Calculated properties

Crystal & Case & Method & Remark & Vacuum-level shift upon adsorption (vs. the adsorbate-free surface) [eV] \\
\hline
a-SiO$_2$ (4.1 OH/nm²) & adsorbed product of the step O-H* + O-Sb(NMe2)2* → (O)2Sb(NMe2)* + HNMe2 (earlier: Sb(NMe2)3 binds at O-H and loses NMe2 as HNMe2), areal coverage of 0.69 per square nanometer & r2SCAN on r2SCAN+rVV10 geometries & one small patch, and a learned potential made the glass; the surface is metastable, as it has a lower form; the product may have lower forms & -0.31 \\
hydroxylated α-Al2O3(1-102), with 4.1 terminal OH and 4.1 bridging OH per nm² & reacted AlMe3 (split into C2H6Al (on Al and O) and CH3 (on Al)), coverage 0.82 per nm² & r2SCAN on r2SCAN+rVV10 geometries & other products may be lower & 0.06 \\
bare GaAs(110) & adsorbed product of the step H2S → SH* + H* (H2S dissociates at a bond to H), coverage 0.74 per nm² & r2SCAN on r2SCAN+rVV10 geometries & the product may have lower forms & 0.22 \\
F-terminated Si(111) (one F per top-layer Si atom) & reacted BCl3 (split into BCl2F (with F from the slab, with no bond to the surface) and Cl (on Si)), areal coverage of 0.87 per square nanometer & r2SCAN on r2SCAN+rVV10 geometries & an idealized termination; other products may be lower & -0.09 \\
fluorinated monoclinic HfO$_2$(-111) with a surface F density of 18.3 × 10¹⁴ cm⁻² & intact adsorbed O3, areal coverage of 0.76 per square nanometer & r2SCAN on r2SCAN+rVV10 geometries & the surface is metastable, as it has a lower form & -0.38 \\